Task: estimate the r2SCAN result for rhombohedral AlV<sub>4</sub>S<sub>8</sub>.
Answer: heat of formation -1.20 eV/atom

Q: What does r2SCAN give for orthorhombic AcGe<sub>2</sub> (Cmmm)?
A: The mass per unit volume is 7.82 g/cm³, the formation energy ΔE<sub>cp</sub> relative to the most competing phases is 45 meV per atom, the cohesive energy is 4.43 eV/atom and the total DOS at the Fermi energy is 0.50 per eV per atom.

Q: What does r2SCAN give for YSc2Rh (Pnma)?
A: The heat of formation is -0.53 eV/atom.

Task: estimate the r2SCAN result for cubic Li<sub>12</sub>CH<sub>16</sub> (I-43m).
Answer: heat of formation -0.34 eV/atom

Task: estimate the HSE06 with spin-orbit coupling where it matters, over all directions result for PbAs2O6 (P21/m).
Answer: CBM effective mass 0.67 m₀

Task: estimate the r2SCAN result for tetragonal K<sub>2</sub>HgTe (P4/mmm).
Answer: mass per unit volume 4.72 g/cm³, formation energy ΔE<sub>cp</sub> relative to the most competing phases 34 meV per atom and cohesive energy 2.00 eV/atom

Q: What does HSE06 give for tetragonal MgCoCrO4 (P4122)?
A: The calculated direct band gap is 3.88 eV.

Task: estimate the r2SCAN result for the (311) facet of cubic double perovskite Sr<sub>2</sub>AlNbO<sub>6</sub>.
Answer: ionization potential 5.16 eV

Q: What does r2SCAN give for ZrVZn4 (F-43m)?
A: The heat of formation is -0.26 eV/atom.

Task: estimate the HSE06 result for rhombohedral Ni<sub>2</sub>FeSbO<sub>6</sub> (R3).
Answer: calculated direct band gap 3.63 eV, mass per unit volume 6.19 g/cm³ and formation energy ΔE<sub>cp</sub> relative to the most competing phases 25 meV per atom

Q: What does RPBE give for the (001) facet of monoclinic Na<sub>2</sub>PdPtIn (P2/m)?
A: The ΔE<sub>ads</sub> of undissociated CO<sub>2</sub> at the RPBE level is -1.02 eV.

Q: What does r2SCAN give for a neutral missing O atom in monoclinic Li<sub>2</sub>Ga<sub>2</sub>W<sub>3</sub>TeO<sub>16</sub> (P2)?
A: The total magnetic moment difference (cell with one vacancy minus perfect cell) is 0.00 μ_B.

Q: What does r2SCAN give for Dy4InGa3O12 (Ia-3)?
A: The heat of formation is -3.00 eV/atom.

Task: estimate the DD-RSH-CAM with spin-orbit coupling result for chalcopyrite ZnGeP<sub>2</sub>.
Answer: calculated DD-RSH-CAM minimum direct gap minus fundamental gap 0.12 eV

Task: estimate the r2SCAN result for HfZr2N2Te (P63/mmc).
Answer: bulk modulus K 185 GPa

Q: What does r2SCAN+rVV10 give for CsBiTe2 (P63/mmc)?
A: The modulus of elasticity in shear is 15 GPa and the Young's modulus is 39 GPa.

Q: What does r2SCAN give for the (11-22) surface of Mn3Fe2Ge3 (P63/mcm)?
A: The vacuum work function is 4.34 eV.

Q: What does r2SCAN give for orthorhombic Pt<sub>3</sub>Ga<sub>2</sub>GeSi<sub>3</sub> (Imm2)?
A: The magnetization M is 0.00 Bohr magnetons per atom.

Q: What does r2SCAN give for Y2PtSb2 (R3m)?
A: The bulk modulus K is 82 GPa.

Q: What does r2SCAN+rVV10 give for tetragonal CdBe<sub>4</sub>Te<sub>5</sub> (I-4m2)?
A: The mass per unit volume is 5.32 g/cm³, the formation energy ΔE<sub>cp</sub> relative to the most competing phases is 34 meV per atom and the cohesive energy is 3.38 eV/atom.

Q: What does RPBE give for the (010) facet of orthorhombic La<sub>2</sub>Pb<sub>5</sub>Sn<sub>3</sub> (Cmmm)?
A: The oxygen adsorption energy calculated with the RPBE functional is 0.51 eV.

Q: What does r2SCAN give for Mg4TiGe3O12 (R-3)?
A: The mean atomic volume is 9.8 Å^3/atom.

Task: estimate the band alignment (HSE06, as a correction to r2SCAN+U) result for the (001) facet of monoclinic CaNdNiTaO<sub>6</sub> (P2<sub>1</sub>) (remark: from the mean of two faces 1.2 eV apart; about 1.3 eV less on a face of like energy; 4f levels left out).
Answer: HSE06 CBO vs. GaAs 3.06 eV

Q: What does r2SCAN+rVV10 give for triclinic (COS)<sub>2</sub>(CO<sub>2</sub>)<sub>9</sub> (P-1)?
A: The bulk modulus K is 9 GPa.

Task: estimate the HSE06 result for orthorhombic RbCu<sub>2</sub>VSeS<sub>3</sub> (Ama2).
Answer: calculated direct band gap 2.12 eV and calculated E<sub>gap</sub> with SO coupling 2.00 eV

Task: estimate the r2SCAN result for Cd2Nb2O7 (Fd-3m).
Answer: mass per unit volume 6.19 g/cm³ and cohesive energy 5.52 eV/atom
When it is measured, the density is 6.28 g/cm³ (cubic, 298 K).

Task: estimate the r2SCAN result for the (11-2) facet of monoclinic Sc<sub>2</sub>Rh<sub>3</sub>Al<sub>9</sub> (C2/c).
Answer: specific surface energy 1.89 J m⁻²

Q: What does r2SCAN give for monoclinic K<sub>4</sub>PtO<sub>5</sub> (C2)?
A: The modulus of elasticity in shear is 16 GPa and the Young's modulus is 41 GPa.

Q: What does r2SCAN give for a dilute Cu dopant in orthorhombic Ti<sub>3</sub>VC<sub>4</sub> (Cmmm)?
A: The ΔH<sub>sol</sub>(Cu) is 2.52 eV, the Cu dissolution enthalpy under solute-saturated conditions is 2.52 eV, the Cu impurity relaxation volume Ω<sub>rel</sub> is 9.6 Å³ and the heat of solution at saturation minus that from the element is 0.00 eV.

Task: estimate the G0W0 with spin-orbit coupling result for tetragonal HfGe<sub>2</sub>O<sub>6</sub> (P4<sub>2</sub>/mnm).
Answer: calculated energy gap 4.93 eV

Task: estimate the HSE06 result for pyrochlore Y<sub>2</sub>Ti<sub>2</sub>O<sub>7</sub> (Fd-3m).
Answer: calculated direct band gap 4.56 eV and mass per unit volume 5.02 g/cm³
When it is measured, the density is 5.03 g/cm³ (pyrochlore, directly measured density).

Q: What does r2SCAN give for tetragonal BiCu<sub>15</sub>MgZn<sub>8</sub>Ge<sub>7</sub>S<sub>32</sub> (P-4)?
A: The modulus of elasticity in shear is 30 GPa and the Young's modulus is 80 GPa.